Computed values

Compound	Symmetry	System	Functional	Remark	Result
pristine TiO2-terminated (001) facet of SrTiO3 in its tetragonal phase	-	etch step *TiF2 + HF(g) → *TiF2-F + H (on 1 O) (HF splitting its H-F bond; once the site has reacted with 2 HF), in-plane supercell area: 1.21 nm2	rev-vdW-DF2//r2SCAN+rVV10	not checked against measurements; a barrierless path may exist; a lower path may exist; other bonds change too; the product isn't quite the equation's; the reference surface relaxed to a lower form	Ea,rev 1.40 eV
reaction V(NH2)4⁺(g) → V(NH2)3(g) + NH2⁺(g)	-	-	ωB97M-V//ωB97X-D3(BJ)	not checked against measurements; unsure, as CCSD(T) disagrees	0 K dissociation energy 7.22 eV
gaseous Zn(OSiMe3)⁺	-	rearranged, cation of: (trimethylsiloxo)zinc	ωB97M-V//ωB97X-D3(BJ)	-	multiplicity of the most stable spin state 1
intermediate in the aqueous cleavage of the Si-C bond of SiF3-CH3 (a cluster model of a low-k organosilicate) by F⁻	-	2 further explicit waters, etchant at 1 mol/L, associative path; at this point: adduct	ωB97M-V/SMD//B3LYP-D4	-	Si-C Wiberg bond order (bond to the leaving group) 0.78; intrinsic atomic orbital (IAO) charge on the Si center 1.96 e; IAO partial charge of the leaving carbon atom -0.95 e
low-density a-InGaZnO4 model with ρ = 5.24 g·cm⁻³	-	In atom (neighbours O at 2.09, 2.11, 2.19, 2.23 and 2.36 Å; nearest metal Ga at 2.90 Å; 2.26 Å from the defect) at an O vacancy (charge +2; the missing O was bonded to 1 In, 1 Ga and 2 Zn; nearest metals In at 2.3 Å, Zn at 2.4 Å, Zn at 2.5 Å, Ga at 2.8 Å and Zn at 3.4 Å)	LAK on r2SCAN geometries	such values missed their lab check, which had only other elements; a learned potential made the glass	¹¹⁵In quadrupole coupling C_Q (eQV_zz/h) 280 MHz; EFG asymmetry parameter η 0.44
the gas-phase insertion ScCl3 + SiF2 → Sc(SiClF2)Cl2	-	-	ωB97M-V//ωB97X-D3(BJ)	this method missed its lab check on transition metals' reaction enthalpies; the bond is only partly broken in the product	ΔH of reaction at 298 K -64.8 kJ/mol; ΔG of reaction at 100 °C and 1 bar -6.2 kJ/mol; ΔG of reaction at 200 °C and 1 bar 10.0 kJ/mol; ΔG of reaction at 300 °C and 1 bar 26.2 kJ/mol; ΔG of reaction at 400 °C and 1 bar 42.3 kJ/mol
gaseous WCp(CO)	-	name: carbonyl(cyclopentadienyl)tungsten	ωB97M-V//ωB97X-D3(BJ)	not checked against measurements; a ground state's spin is unsure; spin-contaminated; not a one-electron transition, so may not be a spectrum's first strong band; the ion may have a lower form	anion vertical electron detachment energy (VEDE) 1.02 eV
α-quartz SiO2	P3_221, No. 154	Pt at the Si position, Δμi = 0 for all elements, relative to the elemental phases	r2SCAN with HSE06 band edges	not converged with the cell's size; not checked against measurements	defect formation energy with EF halfway between the VBM and CBM 11.12 eV; favored charge state for the Fermi level at the gap center -1 e
monoclinic HfO2	P2_1/c, No. 14	Fe interstitial	r2SCAN	-	nearest-neighbour Fe–O distance, charge state +4 1.80 Å; nearest-neighbour Fe–O distance, charge state +3 1.82 Å; nearest-neighbour Fe–O distance, charge state 0 1.97 Å; nearest-neighbour Fe–O distance, charge state -1 1.93 Å; nearest-neighbour Fe–O distance, charge state -2 1.92 Å
gas-phase dissociative ionization e⁻ + TeMeCl → TeMe⁺ + Cl + 2 e⁻	-	-	PBE0-D3(BJ)//ωB97X-D3(BJ)	not checked against measurements	0 K thermochemical limit for the reaction 10.97 eV
substitutional Ni on the S site in freestanding 2H-WS2 monolayer	-	-	rev-vdW-DF2	-	favoured charge state q for EF in the middle of the gap 0.00 e
Si(100)-(2×1) with two Cl atoms per dimer, one at each end	-	Ga atom (in C4H10Ga; bonded to 2 C, and to Cl of the surface) of reacted GaEt3 (split into C4H10ClGa (with Cl from the slab, with no bond to the surface) and C2H5 (on Si)), surface coverage 0.85 nm⁻²	r2SCAN ΔSCF on r2SCAN+rVV10 geometries	not checked against measurements; other products may be lower	core-level Ga 2p3/2 binding-energy shift (relative to Ga bonded to 3 C in gaseous GaEt3) -0.14 eV; initial-state part of the Ga 2p3/2 shift (relative to Ga bonded to 3 C in gaseous GaEt3) 0.89 eV; final-state (screening) part of the Ga 2p3/2 shift (relative to Ga bonded to 3 C in gaseous GaEt3) -1.03 eV
the gas-phase dissociative ionization e⁻ + GeH2(C2H4) → GeH2 + C2H4⁺ + 2 e⁻	-	-	CCSD(T)//ωB97X-D3(BJ)	not checked against measurements	0 K thermochemical limit for the reaction 11.17 eV
Ru(0001), with a quarter layer of O in hcp hollows (2×2)	-	etch step HBr(g) → Br (on 1 Ru) + H (on 1 O) (HBr splitting its H-Br bond, starting over Ru and O), in-plane supercell area: 1.01 nm2	r2SCAN+rVV10	-	zero-point correction to the adsorption energy before reaction 0.04 eV; zero-point vibrational energy correction to the reaction energy, separated reactants to product 0.13 eV
the reaction Ti(N(CH3)2)2Cl2* + AlH2* → Ti(N(CH3)2)2Cl* + AlH2Cl* on Al-terminated γ-TiAl(110)	-	-	harmonic transition-state theory on r2SCAN+rVV10//rev-vdW-DF2	the same calculation in rev-vdW-DF2 missed its lab check on barriers; the slab's lower magnetic state isn't used	log10 of the forward reaction rate per site in s⁻¹ at unit coverages and 200 °C 6.7; log10 of the forward reaction rate per site in s⁻¹ at unit coverages and 300 °C 7.8; log10 of the forward reaction rate per site in s⁻¹ at unit coverages and 400 °C 8.6
gas-phase reaction Fe(iPr-amd)2 + NH3 → Fe(NH2)(iPr-amd) + HiPr-amd	-	iPr-amd: N,N'-diisopropylacetamidinato	transition-state theory on r2SCAN-D4//PBE0-D3(BJ)	not checked against measurements; the saddle lies below the separated products; the reactants first form a complex; the barrier from the reactants' complex may be much higher	log10 of the effective first-order rate constant in s⁻¹ for 100 Pa of coreactant at 200 °C 1.3; log10 of the effective first-order rate constant in s⁻¹ for 100 Pa of coreactant at 300 °C 3.0; log10 of the effective first-order rate constant in s⁻¹ for 100 Pa of coreactant at 400 °C 3.4